Calculated properties

When gaseous WPhCl5 (name: pentachloro(phenyl)tungsten) is calculated with r2SCAN-D4//ωB97X-D3(BJ) (remark: not checked against measurements), the vertical ionization energy is 8.88 eV, the adiabatic ionization energy is 8.48 eV, the vertical electron affinity is 3.36 eV, the adiabatic electron affinity is 3.65 eV and the anion vertical detachment energy is 3.71 eV.
When a full inhibitor layer of (dimethylamino)trimethylsilane (bound by SiMe3(NMe2) → SiC5H14N* + ½ H2) on bare Pt(111) (1.67 nm² cell, 1.8 molecules per nm²) is calculated with r2SCAN+rVV10, the diameter of the widest opening once the most weakly held molecule is removed is 7.9 Å, the fraction of the surface covered by the molecules' van der Waals spheres is 0.78, the diameter of the widest opening is 2.3 Å and the mean height of the molecules' top atoms above the surface is 5.5 Å.
We ran HSE06 hybrid DFT on near-interface oxygen vacancy in a-HfO2/a-InGaZn4O7 (layer: amorphous HfO2, distance from interface 2: 3.1 Å, bonded atoms: 3 Hf + 1 Zn) (remark: one site in one model) and found that its net spin moment (charge state 0) is 0.00 μB and its shortest distance across the vacancy, Zn-Hf (charge state 0) is 2.87 Å.
We ran ωB97M-V/C-PCM//B3LYP-D4 on Si-N bond scission by aqueous HF in Si(NH2)2(OH)-N(SiH3)2 (a model cluster for Si3N4) (3 additional explicit water molecules, 1 M etchant, associative mechanism) (remark: this method missed its lab check) and found that its Gibbs energy of the reactant complex relative to the separated reactants (25 °C) is 3.5 kJ/mol, its Gibbs energy of the first transition state relative to the separated reactants (Si-F forms, 25 °C) is 25.9 kJ/mol, its Gibbs energy of the first intermediate relative to the separated reactants (adduct, 25 °C) is -26.0 kJ/mol, its Gibbs energy of the second transition state relative to the separated reactants (H transfer, 25 °C) is 14.4 kJ/mol, its Gibbs energy of the second intermediate relative to the separated reactants (adduct, 25 °C) is 17.9 kJ/mol and its Gibbs energy of the third transition state relative to the separated reactants (Si-O forms and H transfer, 25 °C) is 23.5 kJ/mol.
We ran RPBE//rev-vdW-DF2 on the elementary step (CH3)2NNH2* → CH3N(CH2)NH2* + H* on CH2CHCHCH2-covered Mo(110) with 1.8 preadsorbed CH2CHCHCH2 per nm² (slab cell with a surface area of 1.12 nm²) (remark: any barrier to entering the layer is left out) and found that its energy of the transition state relative to the gas-phase reactant is 0.38 eV.
We ran PBEsol (partly with r2SCAN force constants) + T-matrix and Boltzmann transport on a carbon-for-nitrogen substitution in beta-silicon nitride (N position 2c on the triad axis, defect charge -1, n_defect = 1 × 10²⁰ cm⁻³, carrier–phonon scattering omitted, orientation-averaged) (remark: the same calculation in r2SCAN missed its lab check on dopants that give free carriers; the defect's scattering is probably a little low; the change in the bonds probably reaches beyond the atoms calculated; this method makes the pure crystal's conductivity far too high) and found that its lattice thermal conductivity at 300 K (with only the defect's force-constant change) is 139 W/(m K).
When Sn on Ga's site next to a vacancy of Zn in InGaZnO4 [P2/m] (Ga and Zn ordered in rows, charge -1, atom: Sn with 5 O at 1.96 to 2.05 Å, part of the defect) is calculated with r2SCAN ΔSCF (remark: such values missed their lab check, which had only other elements), the core-level Sn 3d binding-energy shift (relative to Sn on Ga's site at charge +1) is -0.92 eV, the initial-state part of the Sn 3d shift (relative to Sn on Ga's site at charge +1) is -0.94 eV and the final-state (screening) part of the Sn 3d shift (relative to Sn on Ga's site at charge +1) is 0.02 eV.
When wurtzite Al0.75Sc0.25N alloyed with In at 8.33% of the cation sites (no applied stress, one quasirandom Al32Sc12In4N48 supercell, lowest-energy route found for polarity inversion of 48 f.u., path unconstrained) is calculated with r2SCAN+rVV10 (remark: not checked against measurements), the switching barrier is 77.2 meV per formula unit.
We ran GGA-PBEsol on a rutile cell of 8 TiO2 formula units with 2 Ti replaced with Sc and 1 O atom removed (epitaxial (110) film at -2% biaxial strain, lowest in energy of the configurations tested, Imm2, referred to ideal rutile axes, a ≤ b) (remark: the same calculation in r2SCAN+rVV10 missed its lab check; for one orientation of the dopants; r2SCAN+rVV10 missed a lab check of how strain shifts anatase's soft mode; undoped rutile TiO2 comes out much too soft) and found that its soft-mode frequency along a is 198 cm-1, its soft-mode frequency along b is 198 cm-1, its soft-mode frequency along c is 266 cm-1, its soft-mode share of the ionic permittivity along a is 0.12, its soft-mode share of the ionic permittivity along b is 0.12 and its soft-mode share of the ionic permittivity along c is 0.12.
We ran r2SCAN+rVV10 on a pseudomorphic Mg film on the bare cubic TaN(100) surface (1-ML overlayer) (remark: depends on the slab's thickness, as the crystal is unstable; a soft, vacancy-free slab, unlike the real crystal; the slab's layers can slide, which moves energies by 0.2 eV) and found that its work function is 3.57 eV, its shortest distance from the first layer to substrate N is 2.16 Å and its magnitude of the top layer's Hirshfeld spin moment per atom is 0.00 μB.
When the reaction [C5H9O2]* + Ru(tmm)(CO)3 → [C5H9O2]Ru(tmm)(CO)2* + CO (Ru(tmm)(CO)3 = tricarbonyl(trimethylenemethane)ruthenium) at a full inhibitor layer of pivalic acid (bound by tBuCOOH + OH* → C5H9O2* + H2O; 2.8 per nm²), less one molecule per cell, on amorphous SiO2 with 4.1 OH per 100 Å² of surface (cell footprint 1.45 nm², gas pressure set to 10 Pa) is calculated with transition-state theory on ωB97M-V//r2SCAN+rVV10 (remark: not checked against measurements; one patch of a glass that a learned potential made; the slab has a lower form; with estimated vibrations), the Arrhenius activation energy of desorption of the gaseous product (250 °C) is 0.23 eV and the log10 of the rate constant of desorption of the gaseous product in s⁻¹ (250 °C) is 12.9.
We ran r2SCAN meta-GGA on diffusion of the Al vacancy along the coincidence interface of NiAl(110) with Ru(0001) (8:15 surface unit cells, twist angle 30°, in-plane strain in Ru of -0.2% and -2.2%) (remark: this method missed its lab check; an idealized interface) and found that its segregation energy from the same defect in bulk NiAl (negative if bound) is -0.50 eV.